Computed values

non-crystalline Zn0.69W0.19Sn0.12Ox / r2SCAN+rVV10 (remark: a learned potential made the glass) / density 6.23 g/cm³
non-crystalline lanthanum-oxygen (40 at.% La and 60 at.% O), substitutional Be impurity at the La site (Be_{La}), site-to-site average / HSE06 (remark: this method failed its lab check; a learned potential made the glass) / transition level above valence band (0/-1) 0.72 eV / transition level below conduction band (0/-1) 4.04 eV
non-crystalline Nb0.33Al0.29Ti0.2Ge0.18Ox / r2SCAN+rVV10 (remark: a learned potential made the glass; this method failed its lab check; its conductivities tend to be low) / Allen-Feldman thermal conductivity at 300 K 0.912 W/(m K) / thermal diffusivity at 300 K 0.394 mm²/s
non-crystalline zirconium-oxygen (33.3 at.% Zr and 66.7 at.% O), substitutional Bi impurity at the Zr site (Bi_{Zr}), site-to-site average / HSE06 (remark: this method failed its lab check; a learned potential made the glass) / effective correlation energy U (charge 0) -0.37 eV / effective correlation energy U (charge -1) 3.20 eV